SnSiC2 (space group P63mc) (-0.8% biaxial strain in the (0001) plane) was studied in PBE+D3(BJ), where its energy relative to the unstrained cell equals 2.112 meV/atom and its mean in-plane stress, positive in tension equals -3.279 GPa.

Within DFT-r2SCAN, Hf₃Mo₂CrN₆ (space group P3m1) (remark: not the ground state) is found to have a density of states within about 0.4 eV of the Fermi level of 0.326 states/eV per atom, a spin polarisation near the Fermi level of 4.66 % and a largest spin moment on one atom of 2.148 μB.